Task: estimate the r²SCAN result for orthorhombic Y$_3$GaO$_6$(110) in Cmc2$_1$.
Answer: ionization potential 5.60 eV

Q: What does r²SCAN give for orthorhombic Sc$_3$Ag$_2$Zn$_2$(110) in Immm?
A: The work function Φ is 3.70 eV.

Q: What does r2SCAN+U give for CrSb2O6 in C2/c?
A: The heat of formation is -1.83 eV atom⁻¹.

Q: What does r2SCAN+rVV10 give for SiS2 in P21/c?
A: The shear modulus is 11 GPa and the elastic modulus is 28 GPa.

Q: What does r²SCAN give for WC-type RuB(11$\bar{2}$0)?
A: The work function Φ is 4.29 eV.

Q: What does r²SCAN give for hexagonal Sc$_8$Pt$_{24}$B in P6$_3$mc?
A: The calculated energy band gap is 0.00 eV.

Q: What does r2SCAN+rVV10 give for monoclinic Li$_2$Tl$_3$AgIn$_6$Se$_{12}$ in C2/m?
A: The ρ is 6.81 g/cm³, the formation energy ΔE$_{cp}$ relative to the most competing phases is 22 meV atom⁻¹ and the atomisation energy per atom is 3.31 eV atom⁻¹.

Q: What does an optimally tuned hybrid (PBE-based, with a spin-orbit correction) give for orthorhombic BaAu$_2$SnS$_4$ in C222$_1$?
A: The calculated band gap indirectness (E$_{dir}$ − E$_g$) from the optimally tuned hybrid is 0.32 eV.